Calculated properties

- InGaAs2 [Cm]: r²SCAN lowest zone-centre optic mode frequency (negative when imaginary) 43.43 cm^-1
- Ba2SrMoO6 [#225]: PBEsol lowest zone-centre optic mode frequency (negative when imaginary) -152.0 cm^-1, direction-averaged optical dielectric constant 4.788, directionally averaged long-wavelength refractive index 2.188, ne − no 0.000
- Sn4Si3C [#156]: LDA lowest zone-centre optic mode frequency (negative when imaginary) 46.07 cm^-1
- W2Mo2S7Se [#156], -0.75% biaxial strain in the (0001) plane: r2SCAN+D3(BJ) lowest zone-centre optic mode frequency (negative when imaginary) 18.27 cm^-1